{"compound": "TlRuF6", "space_group": "R-3m, rhombohedral", "method": "optPBE-vdW", "net magnetic moment μ [μ_B/atom]": 0.38}
{"compound": "Mg6S4TeSe", "space_group": "P1", "method": "r²SCAN", "remark": "doubtful", "directionally averaged hole effective mass (harmonic mean) [m₀]": 0.719}
{"compound": "Zn4Mg2SeTe5", "space_group": "P3m1, trigonal", "system": "neutral Zn_{Mg} (site 1 of 2), 36-atom cell, from the pure elements", "method": "LDA", "remark": "doubtful: it includes the strain energy of another functional's geometry", "formation enthalpy [eV]": 1.26}
{"compound": "TiMo4S8Se2", "space_group": "Cm", "method": "r²SCAN+D3(BJ)", "avg. interlayer spacing [Å]": 6.111}
{"compound": "(100)-oriented BiAgBa surface", "space_group": "P4/nmm, tetragonal", "system": "7.5 Å film", "method": "r²SCAN+D3(BJ)-ATM", "surface energy γ [J m-2]": 0.67}
{"compound": "(100)-oriented Fe2Sr2OSe2F2 surface", "space_group": "I4/mmm, tetragonal", "system": "6.0 Å film", "method": "PBEsol", "net magnetic moment μ [μ_B/atom]": 0.75}
{"compound": "La2Pd6Al", "system": "(10-10) film, about 10 Å thick (on the ordered crystal's own axes)", "method": "PBEsol+SOC", "electron work function [eV]": 3.38}
{"compound": "D024 TiPt3", "space_group": "P63/mmc", "system": "Li substituting for Pt (site 2 of 2), 1 in 24", "method": "HSE06", "density of electronic states g(E) within roughly 0.4 eV on either side of the Fermi level [states/eV per atom]": 0.286}
{"compound": "(101)-oriented TiRb2Cl4Br2 surface", "space_group": "I4/mmm, tetragonal", "system": "11.7 Å film", "method": "r²SCAN+D3(BJ)", "electron affinity χ [eV]": 4.53}
{"compound": "(100)-oriented GaMg surface", "space_group": "Cmcm, orthorhombic", "system": "9.8 Å film", "method": "TM", "electron work function [eV]": 3.93}
{"compound": "LaScNi2Sn2", "space_group": "P-3m1", "system": "(10-10) surface, 15.3 Å film", "method": "r²SCAN", "surface energy γ [J m-2]": 1.64}
{"compound": "UCaO4", "space_group": "R-3m", "system": "neutral F interstitial, 24-atom cell, from the pure elements", "method": "HSE06", "remark": "doubtful: it includes the strain energy of another functional's geometry", "formation enthalpy [eV]": 0.96}
{"compound": "(001)-oriented V2SrO6 surface", "space_group": "C2/c, monoclinic", "system": "8.4 Å film", "method": "HSE06", "calculated minimum direct energy gap [eV]": 4.344}
{"compound": "(10-10)-oriented Mo5Ta surface", "space_group": "P-3m1, trigonal", "system": "3.9 Å film", "method": "HSEsol+SOC", "calculated energy band gap [eV]": 0.00}
{"compound": "Rb2NaRuF6", "space_group": "Fm-3m", "system": "neutral F interstitial, 30-atom cell", "method": "PBEsol", "largest displacement of a host atom [Å]": 1.085}
{"compound": "AgCuAl2Se4", "space_group": "I-42m", "system": "Zn substituting for Al, 25% Zn", "method": "r²SCAN", "a-axis lattice constant [Å]": 5.595, "c [Å]": 11.78, "avg. dopant–NN distance (4 neighbors) [Å]": 2.454, "ΔV_atom/V_atom [%]": 0.039}